First-principles data

Q: What does non-spin-polarized r2SCAN+rVV10//rev-vdW-DF2 give for loss of one H from BHOC(CH3)(CHC(CH3)(O))* to form BOC(CH3)(CHC(CH3)(O))* and H* on rhodium (111) (remark: the same calculation in rev-vdW-DF2 missed its lab check; these minima needn't be the lowest)?
A: The forward barrier height from the neighbouring reactant-side minimum to the transition state is 0.014 eV and the Ea,rev from the local minimum directly following the TS is 0.006 eV.

Q: What does non-spin-polarized r2SCAN+rVV10//rev-vdW-DF2 give for the CH2CH* + O* → C2H2* + OH* step on the (10-15) surface of Ru (remark: the same calculation in rev-vdW-DF2 missed its lab check; these minima needn't be the lowest)?
A: The forward barrier height from the neighbouring reactant-side minimum to the transition state is 0.736 eV and the Ea,rev from the local minimum directly following the TS is 0.333 eV.

Q: What does non-spin-polarized r2SCAN+rVV10//rev-vdW-DF2 in VASP give for cyclo[CH2CH2CH2CH2CH2CH2]_ads → cyclo[CH2CH2CH2CH2CH2CH]_ads + H_ads at the molybdenum (321) surface (remark: the same calculation in rev-vdW-DF2 missed its lab check; these minima needn't be the lowest)?
A: The forward barrier height from the neighbouring reactant-side minimum to the transition state is 0.417 eV and the Ea,rev from the local minimum directly following the TS is 0.660 eV.

Task: estimate the non-spin-polarized r2SCAN+rVV10//rev-vdW-DF2 in VASP result for the reaction CuI* + Al* → AlI* + Cu* on Cu(111) (remark: the same calculation in rev-vdW-DF2 missed its lab check; these minima needn't be the lowest).
Answer: forward barrier height from the neighbouring reactant-side minimum to the transition state 0.434 eV and Ea,rev from the local minimum directly following the TS 0.043 eV

Q: What does non-spin-polarized r2SCAN+rVV10//rev-vdW-DF2 give for the reaction SiH3N(CH3)2* → N(CH3)2* + SiH3* on tetragonal MoSi2(112) (remark: the same calculation in rev-vdW-DF2 missed its lab check; these minima needn't be the lowest)?
A: The forward barrier height from the neighbouring reactant-side minimum to the transition state is 0.503 eV and the Ea,rev from the local minimum directly following the TS is 1.028 eV.

Task: estimate the non-spin-polarized r2SCAN+rVV10//rev-vdW-DF2 in VASP result for the reaction CCHCHCCHO* → CCHCHC* + HCO* on Ir(111) (remark: the same calculation in rev-vdW-DF2 missed its lab check; these minima needn't be the lowest).
Answer: forward barrier height from the neighbouring reactant-side minimum to the transition state 0.596 eV and Ea,rev from the local minimum directly following the TS 0.853 eV

Q: What does non-spin-polarized r2SCAN+rVV10//rev-vdW-DF2 in VASP give for the reaction CH2NH* → CH2* + NH* on C49-TiSi2(021) (remark: the same calculation in rev-vdW-DF2 missed its lab check; these minima needn't be the lowest)?
A: The forward barrier height from the neighbouring reactant-side minimum to the transition state is 0.267 eV and the Ea,rev from the local minimum directly following the TS is 1.391 eV.

Q: What does non-spin-polarized r2SCAN+rVV10//rev-vdW-DF2 in VASP give for the reaction MoO(OH)N* → MoO2N* + H* on β-Mo2N(001) (remark: the same calculation in rev-vdW-DF2 missed its lab check; these minima needn't be the lowest)?
A: The forward barrier height from the neighbouring reactant-side minimum to the transition state is 1.011 eV and the Ea,rev from the local minimum directly following the TS is 0.714 eV.

Task: estimate the non-spin-polarized r2SCAN+rVV10//rev-vdW-DF2 result for the reaction CH2NC* → CHNC* + H* on δ-Ni2Si(100) (remark: the same calculation in rev-vdW-DF2 missed its lab check; these minima needn't be the lowest).
Answer: forward barrier height from the neighbouring reactant-side minimum to the transition state 0.437 eV and Ea,rev from the local minimum directly following the TS 0.267 eV